First-principles data

Te24O49 (P1) was studied in HSE06, where its theoretical band gap equals 3.82 eV.
Within HSE06, MoCs2TeF12 (P1) is found to have a theoretical band gap of 3.02 eV.